First-principles data

the cleavage of the Si–Si bond in the Si cluster model SiH(SiH3)2-SiH3 by aqueous H2F3⁻ (3 additional explicit water molecules, 1 M etchant, associative mechanism) was studied in LC-ωPBE-D3(BJ)/SMD//B3LYP-D4 (remark: this method missed its lab check), where its ΔG‡(25 °C, largest rise from reactants or any earlier minimum) equals 128.8 kJ/mol and its log10(k_Eyring/s⁻¹) per bond at 25 °C with 1 mol/L etchant equals -9.8. Within RPBE//rev-vdW-DF2, the reaction IrCp(CO)2(g) + 11/8 O2(g) → Ir(s) + 3/4 CpH(g) + 5/4 CO2(g) + 2 CO(g) + 1/4 H2O(g) (remark: this method missed its lab check, putting depositions too far uphill) is found to have a reaction energy (electronic) of -4.35 eV, a ΔrG at 200 °C, pi = 1 bar for every gas of -5.68 eV, a ΔrG at 300 °C, pi = 1 bar for every gas of -5.94 eV and a ΔrG at 400 °C, pi = 1 bar for every gas of -6.19 eV. Within transition-state theory on HSE06-D3(BJ)//r²SCAN+rVV10, the reaction O-H* + RuO4 → O-RuO3(OH)* at a full inhibitor layer of benzotriazole (bound by benzotriazole + OH* → C6H4N3* + H2O; 2.1 per nm²), less one molecule per cell, on amorphous SiO2 with 4.1 OH per nm² (1.45 nm² cell, gas at 10 Pa) (remark: not checked against measurements; one patch of a glass that a learned potential made; the product can fall back, so it assumes a further step that takes 1 s; the reference layer relaxed to a lower form; the slab has a lower form; with estimated vibrations) is found to have a log10 of net reaction events per site per second at 150 °C, disregarding competing reactions of -22.6, a log10 of net reaction events per site per second at 250 °C, disregarding competing reactions of -20.6 and a log10 of net reaction events per site per second at 350 °C, disregarding competing reactions of -19.2. oxygen vacancy with incorporated sulfur near the interface between amorphous SiO2 and the amorphous InGaZnO4 beneath it (at a depth of 1.3 Å in amorphous InGaZnO4 from interface 1) was studied in HSE (remark: one site in one model; shallow levels aren't counted; includes a wider rearrangement of the stack), where its q(EF = E_VBM), a-InGaZnO4 equals 4 e and its stable charge state at the CBM of amorphous InGaZnO4 equals 0.00 e. polar orthorhombic (Pca21) ZrO2 with Bi on 12.5% of the cation sites and compensating vacancies on 3.12% of the O sites (stress-free, one quasi-random Zr28Bi4O62 cell, uniform polarization reversal with oxygen crossing the cation planes, through Pbcm) was studied in GGA-PBEsol (remark: not checked against measurements), where its energy barrier to polarisation reversal, ΔEb equals 145.0 meV per formula unit, its energy offset of the reversed-polarization state from the starting state, without dopant migration equals 24.4 meV per formula unit and its spontaneous polarisation along c, taken as half the switched charge equals 70.2 μC cm⁻². gaseous BFI2 (name: fluorodiiodoborane) was studied in CCSD(T)//ωB97X-D3(BJ) (remark: not checked against measurements), where its adiabatic ionization energy (rearranged cation) equals 9.60 eV, its AEA equals 0.88 eV and its E(neutral) − E(anion) at the anion's equilibrium geometry equals 2.00 eV. An S atom (in F3S, which has no bond to the surface; bonded to 3 F) of reacted SF6 (split into F3S (with no bond to the surface) and 3 × F (on Ru)) on O-precovered Ru(0001) (0.25 ML, hcp sites, 2×2) (surface concentration Γ = 0.99 nm⁻²) was studied in PBEsol ΔSCF on r²SCAN+rVV10 geometries (remark: its lab check passed, but had no case like this; other products may be lower; a charge-transfer final state, so the main line may lie higher), where its EB(S 2p3/2) (EF = 0, calibrated to one experimental line) equals 168.15 eV. An In atom (bonded to 5 O at 2.08 to 2.24 Å) in amorphous In-Ga oxide (In:Ga = 3:1) (defect-free, quenched sample 3) was studied in LAK on r²SCAN geometries (remark: such values missed their lab check, which had only other elements; a learned potential made the glass), where its nuclear quadrupole interaction constant C_Q(¹¹⁵In) equals -193 MHz. An F atom (bonded to Mo; F-Mo 1.84 Å) of intact adsorbed MoF6 on clean monoclinic HfO2(-111) slab (surface concentration Γ = 0.76 nm⁻²) was studied in r²SCAN+rVV10 (remark: at best metastable, as a reacted form is lower), where its height above the topmost non-hydrogen atom of the adsorbate-free surface equals 2.9 Å. Within scalar-relativistic MP2, a pair of neutral Nb and Ta atoms in vacuum (b = 0 trajectory on the lowest electronic state found, as a function of relative translational energy) (remark: not checked against measurements) is found to have a distance of closest approach at 300 eV of 0.929 Å, a distance of closest approach at 1000 eV of 0.701 Å and a distance of closest approach at 3000 eV of 0.518 Å. Bis(ethylbenzene)molybdenum adsorbed on a full inhibitor layer of pyridine (bound by pyridine → C5H4N* + ½ H2; 4.6 per nm²), less one molecule per cell, on bare Mo(110) surface (1.54 nm² slab cell, gas phase at 10 Pa) was studied in transition-state theory on r²SCAN+rVV10 (remark: not checked against measurements; a structure isn't fully relaxed; with estimated vibrations), where its lg θeq for molecular adsorption at 250 °C, with no reactions considered equals -8.6. A Zn atom (neighbours O at 1.97, 1.97, 1.98, 2.17 and 2.27 Å; nearest metal Zn at 2.99 Å; 2.39 Å from the defect) at interstitial H (charge 0; as H on metal; nearest metals Zn at 1.7 Å, Zn at 2.4 Å, In at 2.8 Å, In at 3.1 Å and Zn at 3.2 Å) in amorphous InZnO_x (In/Zn = 2/1) was studied in HSE06 on r²SCAN geometries (remark: a learned potential made the glass; the structure isn't a minimum in HSE06; the isotropic part lacks core polarization; this form is never the stable one in HSE06), where its isotropic ⁶⁷Zn hyperfine coupling constant equals -13.0 MHz, its smallest-magnitude ⁶⁷Zn A-tensor principal component equals -12.2 MHz, its intermediate-magnitude ⁶⁷Zn A-tensor principal component equals -13.2 MHz and its principal value of A(⁶⁷Zn) with the largest magnitude equals -13.6 MHz. A Zn atom (bonded to 5 O; 3.27 Å from the defect) at interstitial H (charge -1; as H on metal; nearest metals Ga at 1.6 Å, In at 2.5 Å, Zn at 3.3 Å, Zn at 3.3 Å and In at 3.3 Å) in amorphous In-Ga-Zn-O (In:Ga:Zn = 2:2:1) was studied in r²SCAN (remark: such values missed their lab check; a learned potential made the glass; usually not the lowest form at this charge), where its ⁶⁷Zn quadrupole coupling constant (C_Q) equals -17.2 MHz and its EFG tensor asymmetry equals 0.21. the aqueous cleavage of the Si-N bond of Si(NH2)2-NH in the ring Si(NH2)2NH(SiH2NH) (a cluster model of silicon nitride) by F⁻ (3 additional explicit water molecules, 1 M etchant, associative mechanism) was studied in ωB97M-V/SMD//B3LYP-D4 (remark: this method missed its lab check), where its electronic energy of the entrance-channel complex relative to the separated-reactant asymptote equals -36.3 kJ/mol, its electronic energy of the Si–F bond-forming first transition state with respect to the separated reactants equals -17.1 kJ/mol, its electronic energy of adduct IM1 with respect to the separated reactants equals -54.2 kJ/mol, its electronic energy of the second transition state (hydrogen transfer) with respect to the isolated reactants equals -35.4 kJ/mol, its relative electronic energy of the second intermediate (adduct, separated reactants set to zero) equals -51.5 kJ/mol and its relative electronic energy of TS3 (Si–N scission with H transfer, separated reactants = 0) equals -44.9 kJ/mol. The reaction aniline → NHPh* + H* (by N-H scission) on hydroxylated (-111) surface of monoclinic ZrO2, with 4.5 bridging OH groups per nm² (1.33 nm² surface unit cell) was studied in ωB97M-V//r²SCAN+rVV10 (remark: r2SCAN+rVV10 missed its lab check on barriers; includes a rearrangement of the surface), where its energy barrier with respect to the adsorbed state equals 0.99 eV. Within ωB97X-D3(BJ), an intermediate of the gas-phase reaction Hf(CH3O)3Cp + HOSiH2OSiH2OH → Hf(OSiH2OSiH2OH)(CH3O)3 + CpH (singlet, whose only reacting bonds are the old H-O and the new Hf-O and the new H-C; path: direct proton transfer from the second OH; second reactant: a molecular model of a pair of neighbouring silanols; surface modeled: silica) is found to have a S_rel (298 K, 1 bar, separated reactants as zero) of -207.6 J/(mol K), a d(Hf–O) of the additional bond between the reactants of 2.02 Å, a Hf-O MBO (additional reactant–reactant bond) of 0.84 and a Hirshfeld charge of the first reactant fragment of 0.17 e. LuNiP in P6_3/mmc (r2SCAN-optimized geometry) was studied in r²SCAN + Boltzmann transport with a constant mean free path (remark: not checked against measurements), where its transverse orbital magnetoresistance ratio averaged over three axes for field times mean free path of 100 T nm equals 0.41 %, its transverse orbital magnetoresistance ratio averaged over three axes for field times mean free path of 1000 T nm equals 12 %, its longitudinal orbital MR ratio [ρ(B) − ρ(0)]/ρ(0) at Bℓ = 100 T nm, three-axis mean equals 0.11 % and its longitudinal orbital MR ratio [ρ(B) − ρ(0)]/ρ(0) at Bℓ = 1000 T nm, three-axis mean equals 3.6 %. vacancy-compensated Na-doped wurtzite Zn0.67Mg0.33O (Na on 4.17% of cation sites, vacancies on 2.08% of O sites) (relaxed lattice parameters and positions (zero stress), one Zn30Mg16Na2O47 SQS, no configurational averaging) was studied in r²SCAN+rVV10, where its effective number of nearest neighbors of O equals 3.9 and its mean bond length around O equals 1.968 Å. Within HSE06 on r²SCAN geometries, an In atom (neighbours O at 2.06, 2.09, 2.19, 2.21 and 2.23 Å; H at 2.01 Å; nearest metal In at 3.13 Å; 2.01 Å from the defect) at interstitial H (charge 0; as H on metal; nearest metals Ga at 1.8 Å, In at 2.0 Å, Zn at 2.4 Å, In at 2.5 Å and Ga at 2.8 Å) in amorphous In-Ga-Zn-O (In:Ga:Zn = 3:2:1) (remark: a learned potential made the glass; the structure isn't a minimum in HSE06; this form is never the stable one in HSE06) is found to have a Ns↑ − Ns↓ in the atom's PAW sphere of -0.006 electrons, a p-electron spin moment of the atom within its PAW sphere of -0.001 electrons and a net spin of d character in the atom's projector augmented-wave sphere of 0.007 electrons. Within transition-state theory on optB88-vdW//r²SCAN+rVV10, bis(ethylcyclopentadienyl)ruthenium adsorbed on a full inhibitor layer of trimethoxy(propyl)silane (bound by Si(nPr)(OMe)3 + H* → SiC5H13O2* + CH4O; 2.0 per nm²) on native oxide of tungsten, modeled as amorphous WO3 with 4.1 OH per nm² (1.46 nm² slab cell, gas phase at 10 Pa) (remark: not checked against measurements; one patch of a glass that a learned potential made; with estimated vibrations) is found to have a lg θeq for molecular adsorption at 250 °C, with no reactions considered of -4.7. Within HSE, Au on Si's site next to interstitial C in diamond cubic Si in Fd-3m (charge 0, spin 3/2, about Cs symmetry, nucleus: Si with 1 C at 1.83 Å, 3 Si at 2.32 to 2.50 Å and 1 Au at 2.48 Å, 1.83 Å from the atom with the most spin) (remark: a state with opposed spins is lower; the ground state is unsure) is found to have a spin density integrated over the atom's Voronoi cell of 0.151 electrons, a Ns↑ − Ns↓ in the atom's PAW sphere of -0.004 electrons, an atomic p spin population ρp (PAW sphere) of 0.040 electrons and a d contribution to the site's PAW-sphere spin magnetisation of 0.021 electrons. Within HSE06//r²SCAN+rVV10, the reaction S(surface) + 2 H2O(g) → 2 O(surface) + H2S(g) + H2(g) on monolayer MoS2, after replacing 11.5 S per nm² by 2 O each (1.40 nm² cell) (remark: not checked against measurements; a rebuilt layer, which a real surface needn't reach) is found to have a cumulative average reaction energy up to this coverage, starting from zero of 2.86 eV and an interval-averaged reaction energy (coverage from 8.6/nm² to the current coverage) of 2.21 eV. Within ωB97M-V/C-PCM//B3LYP-D4, aqueous-phase scission by HCl of the Ga–O linkage in the [Ga(OH)3–OSi(OH)3]⁻ cluster representing a silicate of gallium (+3 explicit H2O, 1 M etchant in already associated form, alternative to the lowest route found, entering ligand binds the metal first) (remark: this method missed its lab check; the vibrations don't confirm a saddle; the metal has fewer neighbors than in many solids, so may react far more easily than its film; the metal may hold too few waters; ωB97M-V's barriers on metals are below measured ones; forms with a further bridge, which can be much lower, were left out) is found to have a ΔG‡(25 °C, largest rise from reactants or any earlier minimum) of 50.3 kJ/mol. An In atom (bonded to 5 O; 3.79 Å from the defect) at an O vacancy holding one H (charge -1; as H on metal; the missing O was bonded to 2 Ga and 1 Zn; nearest metals Ga at 1.8 Å, Zn at 1.9 Å, Ga at 2.7 Å, Ga at 3.1 Å and Ga at 3.4 Å) in amorphous In-Ga-Zn-O (In:Ga:Zn = 1:1:4) was studied in r²SCAN (remark: not checked against measurements; a learned potential made the glass; it may ionize in a larger cell; metals trap two of the electrons, and in HSE06 such forms are almost never as stable as charge +1; without the cell's charged background, about 0.2 eV higher per unit of positive charge; with the core hole its sign may differ), where its initial-state chemical shift of the In 1s binding energy from its mean in the defect-free film equals -0.61 eV and its initial-state chemical shift of the In 1s XPS binding energy from the same atom's defect-free value equals -0.03 eV.